DFT results

Ti3Au5 (P4/mmm), (110) surface, 12.0 Å film
functional: HSE06
calculated band gap: 0.0 eV

MgCdHgS3 (Imm2), (010) surface, thickness t = 8.2 Å
functional: MS-PBEl
calculated band gap: 1.8 eV

Sr2IrNiO6 (I4/m), (100) surface, thickness t = 8.2 Å
functional: PBEsol
surface energy: 1.2 J m⁻²

In2AlGaSe4 (P1)
functional: r2SCAN
S-wave velocity of the polycrystalline material: 1.478 km/s
Debye temperature from elastic wave velocities: 161.1 K

LaIr6Sn4 (P-6m2)
functional: r2SCAN
average DOS within approximately ±0.4 eV of the Fermi level: 0.440 states/eV per atom

NbSn3S8 (P2/m), sheet, number of layers: 1
functional: LDA
remark: doubtful: the cells may differ in a second way, such as a distortion that only some of them made, so their differences needn't come from the stated change
average DOS within approximately ±0.2 eV of the Fermi level: 0.173 states/eV per atom

Ca3PdNi (P21/m), (010) surface, thickness t = 4.2 Å
functional: r2SCAN
surface energy: 0.7 J m⁻²

Al6PAs4Sb (Pm), Se_Sb, 1 out of 4
functional: r²SCAN+D3(BJ)-ATM+SOC
remark: doubtful: it includes the strain energy of another functional's geometry
substitution energy: -0.6 eV

Sc3GaO (Pm-3m), S substituting for O, 1 in 7
functional: r²SCAN+D3(BJ)
remark: doubtful: it includes the strain energy of another functional's geometry
substitution energy: 4.1 eV

c-zirconium(IV) nitride
functional: evGW0@r²SCAN
calculated widest gap in the density of states around EF: 1.121 eV
calculated highest occupied to lowest unoccupied eigenvalue gap: 1.121 eV
experiment: band gap 1.6 eV (cubic (c-Zr3N4))

Na2H6PtO6 (P-3), Sr_Na, dopant: Sr, 25%
functional: LDA
total magnetic moment per cell: 1 μB
maximum local spin moment: 0.455 μB

YScSe2 (R3m), (11-20) surface, thickness t = 3.8 Å
functional: PBEsol
WF: 3.7 eV